{"formula": "O diffusion along the coincidence interface of Cu(111) with C-terminated 3C-SiC(-1-1-1)", "case": "lattices matched 13:9 by surface cells, in-plane rotation 13.9°, SiC lattice strained to fit by -1.4% and -1.4%", "xc": "RPBE", "remark": "the same calculation in r2SCAN missed its lab check; an idealized interface", "segregation energy relative to the most stable site in bulk Cu (negative = favourable) [eV]": -1.12}
{"formula": "P at the grain boundary of a Σ7 (321)[-111] symmetric tilt bicrystal of fcc Cu", "case": "1.05 solute atoms/nm²", "xc": "r2SCAN", "remark": "this method missed its lab check", "minimum segregation energy over all sites, relative to the most stable bulk Cu site (negative if bound) [eV]": -0.90}
{"formula": "Pt diffusion along the coincidence interface of Cu(111) with β-Si3N4(0001)", "case": "matched at 9:1 surface cells, rotated by 0°, Si3N4 strained by -0.3% and -0.3%", "xc": "PBEsol", "remark": "the same calculation in r2SCAN missed its lab check; an idealized interface", "segregation energy relative to the most stable site in bulk Cu (negative = favourable) [eV]": -0.15}
{"formula": "Ag diffusion along the coincidence interface of Cu(111) with N-terminated wurtzite AlN(000-1)", "case": "lattices matched 13:9 by surface cells, in-plane rotation 13.9°, AlN lattice strained to fit by -2.2% and -2.2%", "xc": "PBEsol", "remark": "the same calculation in r2SCAN missed its lab check; an idealized interface; the cell's two interfaces act on each other across the thin layer", "segregation energy relative to the most stable site in bulk Cu (negative = favourable) [eV]": -0.43}
{"formula": "In diffusion along the coincidence interface of Cu(111) with Ru(0001)", "case": "near-coincidence match 13:12, rotated through 16.1°, Ru layer strained in plane by -2.7% and -2.7%", "xc": "r2SCAN", "remark": "this method missed its lab check; an idealized interface", "segregation energy relative to the most stable site in bulk Cu (negative = favourable) [eV]": -0.32}
{"formula": "Cl diffusion along the coincidence interface of Cu(111) with Ta-terminated trigonal Ta2N(0001)", "case": "matched at 13:9 surface cells, rotated by 13.9°, Ta2N strained by -1.2% and -1.2%", "xc": "PBEsol", "remark": "the same calculation in r2SCAN missed its lab check; an idealized interface", "segregation energy relative to the most stable site in bulk Cu (negative = favourable) [eV]": -0.86}
{"formula": "H diffusion along the coincidence interface of Cu(111) with Ti(0001)", "case": "near-coincidence match 4:3, rotated through 30°, Ti layer strained in plane by -0.6% and -0.6%", "xc": "PBEsol", "remark": "the same calculation in r2SCAN missed its lab check; an idealized interface; the defect probably lies lower away from the interface", "segregation energy relative to the most stable site in bulk Cu (negative = favourable) [eV]": -0.65}